Calculated properties

[r²SCAN+SOC] intermetallic Ni14ZnAl in Amm2: orbital moments (spins along c, Al) = -0.001 μB, orbital moments (spins along b, Al) = -0.002 μB
[r²SCAN+SOC] iron(III) oxyfluoride (FeOF) in I41/a: orbital moments (spins along c, Fe) = 0.016 μB, orbital moments (spins along c, O) = -0.002 μB, orbital moments (spins along a, Fe) = 0.016 μB, orbital moments (spins along a, O) = 0.002 μB